DFT results

compound & space group & case & theory & remark & result & experiment \\
\hline
monoclinic (P21/c) HfO2 with In on 18.8% of the cation sites and compensating vacancies on 4.69% of the O sites & - & stress-free, one quasi-random Hf26In6O61 cell & HSE06 on r2SCAN+rVV10 geometries & not checked against measurements & calculated band gap (counting any defect levels) 5.0 eV & - \\
zinc blende Ga0.75Sc0.25N with In on 2.08% of the cation sites & - & stress-free, one quasi-random Ga35Sc12InN48 cell & r2SCAN+rVV10 & the same calculation in HSE06 missed its lab check & calculated band gap (counting any defect levels) 2.7 eV & - \\
perovskite-type BaTiO$_{3}$ in which calcium replaces 3 of the barium atoms in 8 formula units & - & one quasi-random cell, stress-free, space group Pmm2 & DFT (LDA) & not checked against measurements & calculated band gap 1.9 eV & - \\
rutile TiO2 with 1 Sn for Ti in 8 formula units & - & (001) film at +2% biaxial strain, space group P1 & HSE06 on r2SCAN+rVV10 geometries & not checked against measurements & calculated band gap 3.6 eV & - \\
HfO$_{2}$ with the monoclinic P21/c structure, In acceptors on 6.25% of the cation sublattice, O-site vacancies (1.56%) providing charge compensation & - & fully relaxed, single Hf$_{30}$In$_{2}$O$_{63}$ SQS & r2SCAN+rVV10 & not checked against measurements & calculated band gap (counting any defect levels) 3.8 eV & - \\
AlN with 25% cation-site Cr doping in the layered-hexagonal (h-BN-type) phase, layers held planar & - & fully relaxed, single Al$_{36}$Cr$_{12}$N$_{48}$ SQS & DFT (r2SCAN) & the same calculation in HSE06 missed its lab check; an electronic state is unsure & calculated band gap (counting any defect levels) 0.3 eV & - \\
tetragonal Hf$_{0.5}$Zr$_{0.5}$O$_{2}$ in P42/nmc with La at 6.25% of the cation sites, compensating O vacancies at 1.56% and non-compensating O vacancies at 1.56% of the O sites & - & fully relaxed, single Hf$_{15}$Zr$_{15}$La$_{2}$O$_{62}$ SQS & hybrid DFT (HSE06) & not checked against measurements; the tetragonal cell is distorted, and is tetragonal only on average & calculated band gap (counting any defect levels) 2.2 eV & - \\
polar orthorhombic HfO$_{2}$ (space group 29) with cation-site Al at 6.25% and compensating O vacancies on 1.56% of the O sublattice & - & (111) film, +2% biaxial strain, one Hf$_{30}$Al$_{2}$O$_{63}$ SQS & HSE06 on r2SCAN+rVV10 geometries & not checked against measurements & calculated band gap (counting any defect levels) 5.4 eV & - \\
monoclinic (P21/c) HfO2 with Gd on 6.25% of the cation sites, Ti on 3.12% of the cation sites and compensating vacancies on 1.56% of the O sites & - & stress-free, one quasi-random Hf29Gd2TiO63 cell & HSE06 on r2SCAN+rVV10 geometries & not checked against measurements; 4f levels left out & calculated band gap (counting any defect levels) 4.3 eV & - \\
Al$_{0.75}$Sc$_{0.25}$N with 2.08% cation-site Y doping in the layered-hexagonal (h-BN-type) phase, layers held planar & - & fully relaxed, single Al$_{35}$Sc$_{12}$YN$_{48}$ SQS & r2SCAN+rVV10 & the same calculation in HSE06 missed its lab check & calculated band gap (counting any defect levels) 2.2 eV & - \\
polar orthorhombic HfO$_{2}$ (space group 29) with cation-site Mg at 3.12% and compensating O vacancies on 1.56% of the O sublattice & - & uniform cation-plane-crossing switching path through Pbcm (oxygen crosses), (001) film, ε$_{biax}$ = -1%, one quasirandom Hf$_{31}$MgO$_{63}$ cell & HSE06 on r2SCAN+rVV10 geometries & - & calculated band gap (at the transition state) 5.1 eV & - \\
polar orthorhombic ZrO$_{2}$ (space group 29) with cation-site Sb at 6.25% and compensating O vacancies on 1.56% of the O sublattice & - & fully relaxed, single Zr$_{30}$Sb$_{2}$O$_{63}$ SQS & DFT-PBEsol & not checked against measurements & calculated band gap (counting any defect levels) 2.2 eV & - \\
monoclinic (P21/c) Hf0.5Zr0.5O2 with Ge on 6.25% of the cation sites & - & clamped to the polar phase's (001) plane at +3% biaxial strain, in its own lowest orientation, one quasi-random Hf15Zr15Ge2O64 cell & DFT (r2SCAN) & not checked against measurements & calculated band gap (counting any defect levels) 4.2 eV & - \\
monoclinic (P21/c) HfO2 with Ti on 6.25% of the cation sites & - & clamped to the polar phase's (111) plane at -2% biaxial strain, in its own lowest orientation, one quasi-random Hf30Ti2O64 cell & DFT-PBEsol & not checked against measurements; the monoclinic phase is strongly distorted & calculated band gap (counting any defect levels) 3.2 eV & - \\
Zn and V co-doped wurtzite AlN (25% and 12.5% of cation sites, respectively) & - & zero stress, single Al$_{30}$Zn$_{12}$V$_{6}$N$_{48}$ SQS, homogeneous polarization switching via the nonpolar h-BN-like phase & HSE06 on r2SCAN+rVV10 geometries & - & calculated band gap (at the transition state) 1.0 eV & - \\
CuI & P63mc & - & optB88-vdW//rev-vdW-DF2 & on a k-mesh that can miss the band edges & calculated band gap 1.6 eV & CuI (sphalerite, F-43m): band gap = 3.06 eV (298 K) \\
Al-substituted rutile TiO$_{2}$ (8-f.u. supercell, 2 Al_Ti, 1 oxygen vacancy) & - & lowest arrangement found, (110) film strained 50% of the way to the lattice of SnO2, space group P1 & DFT-PBEsol & not checked against measurements; its symmetry isn't settled & calculated band gap 2.2 eV & - \\
Mg and V co-doped wurtzite AlN (25% and 12.5% of cation sites, respectively) & - & fully relaxed, single Al$_{30}$Mg$_{12}$V$_{6}$N$_{48}$ SQS & DFT (LDA) & the same calculation in HSE06 missed its lab check & calculated band gap (counting any defect levels) 0.4 eV & - \\
charge-compensated Y/Gd co-doped polar orthorhombic ZrO$_{2}$ (Pca2_1) with Y on 6.25% and Gd on 6.25% of cation sites and vacancies on 3.12% of O sites & - & fully relaxed, single Zr$_{28}$Y$_{2}$Gd$_{2}$O$_{62}$ SQS & hybrid DFT (HSE06) & not checked against measurements; a more distorted form of the stress-free polar phase is lower; 4f levels left out & calculated band gap (counting any defect levels) 5.1 eV & - \\
As-doped wurtzite Al$_{0.67}$Sc$_{0.33}$N (4.17% anion substitution) & - & fully relaxed, single Al$_{32}$Sc$_{16}$N$_{46}$As$_{2}$ SQS & DFT (LDA) & the same calculation in HSE06 missed its lab check & calculated band gap (counting any defect levels) 2.0 eV & - \\
rocksalt MgO with 1 Mg replaced by Be in a supercell of 16 formula units & - & -1% biaxially strained (111) film, Cm structure & HSE06 on r2SCAN+rVV10 geometries & not checked against measurements & calculated band gap 6.6 eV & - \\
monoclinic (P21/c) ZrO2 with Si on 3.12% of the cation sites and uncompensated vacancies on 1.56% of the O sites & - & stress-free, one quasi-random Zr31SiO63 cell & DFT (r2SCAN) & not checked against measurements & calculated band gap (counting any defect levels) 1.3 eV & - \\
Ce-substituted Pca2₁ Hf$_{0.25}$Zr$_{0.75}$O$_{2}$, 3.12% of cation sites & - & fully relaxed, single Zr$_{24}$Hf$_{7}$CeO$_{64}$ SQS & HSE06 on r2SCAN+rVV10 geometries & not checked against measurements & calculated band gap (counting any defect levels) 4.0 eV & - \\
tetragonal (P42/nmc) Hf0.5Zr0.5O2 with Ge on 6.25% of the cation sites and uncompensated vacancies on 3.12% of the O sites & - & stress-free, one quasi-random Hf15Zr15Ge2O62 cell & hybrid DFT (HSE06) & not checked against measurements; the tetragonal cell is distorted, and is tetragonal only on average & calculated band gap (counting any defect levels) 4.0 eV & - \\
Hf$_{0.5}$Zr$_{0.5}$O$_{2}$ with the monoclinic P21/c structure, Gd acceptors on 6.25% of the cation sublattice, O-site vacancies (1.56%) providing charge compensation & - & epitaxial constraint: polar phase (001), biaxial strain -3%, orientation of lowest energy for this phase, 1 SQS, Hf$_{15}$Zr$_{15}$Gd$_{2}$O$_{63}$ & r2SCAN+rVV10 & not checked against measurements; 4f levels left out & calculated band gap (counting any defect levels) 4.1 eV & - \\
sphalerite-structure AlN:(Mg,Hf) with 25 at.% Mg and 25 at.% Hf relative to all cations & - & fully relaxed, single Al$_{24}$Mg$_{12}$Hf$_{12}$N$_{48}$ SQS & DFT-PBEsol & the same calculation in HSE06 missed its lab check & calculated band gap (counting any defect levels) 1.5 eV & - \\
ZrO$_{2}$ with the monoclinic P21/c structure, Al acceptors on 6.25% of the cation sublattice, O-site vacancies (1.56%) providing charge compensation & - & epitaxial constraint: polar phase (001), biaxial strain +3%, orientation of lowest energy for this phase, 1 SQS, Zr$_{30}$Al$_{2}$O$_{63}$ & HSE06 on r2SCAN+rVV10 geometries & not checked against measurements & calculated band gap (counting any defect levels) 5.3 eV & - \\
polar orthorhombic ZrO$_{2}$ (space group 29) with cation-site Y at 6.25% and compensating O vacancies on 1.56% of the O sublattice & - & epitaxial constraint: polar phase (001), biaxial strain +3%, orientation of lowest energy for this phase, 1 SQS, Zr$_{30}$Y$_{2}$O$_{63}$ & HSE06 on r2SCAN+rVV10 geometries & not checked against measurements & calculated band gap (counting any defect levels) 4.9 eV & - \\
wurtzite AlN with Zn on 8.33% of the cation sites and Hf on 8.33% of the cation sites & - & (0001) film at +1% biaxial strain, one quasi-random Al40Zn4Hf4N48 cell & HSE06 on r2SCAN+rVV10 geometries & this method missed its lab check & calculated band gap (counting any defect levels) 3.7 eV & - \\
polar orthorhombic HfO$_{2}$ (space group Pca2_1) with 6.25% of the cations replaced by La and 6.25% by Nb & - & zero external stress, single Hf$_{28}$La$_{2}$Nb$_{2}$O$_{64}$ SQS cell, lowest-lying free (unconstrained) switching path found, 32-f.u. cell & HSE06 on r2SCAN+rVV10 geometries & - & calculated band gap (at the transition state) 4.8 eV & - \\
wurtzite AlN with Zn on 12.5% of the cation sites and W on 4.17% of the cation sites & - & stress-free, one quasi-random Al40Zn6W2N48 cell & hybrid DFT (HSE06) & this method missed its lab check & calculated band gap (counting any defect levels) 2.2 eV & - \\
Si-doped m-Hf$_{0.5}$Zr$_{0.5}$O$_{2}$ (P21/c), 18.8 cat% Si & - & fully relaxed, single Hf$_{13}$Zr$_{13}$Si$_{6}$O$_{64}$ SQS & HSE06 on r2SCAN+rVV10 geometries & not checked against measurements; the monoclinic phase is strongly distorted & calculated band gap (counting any defect levels) 5.4 eV & - \\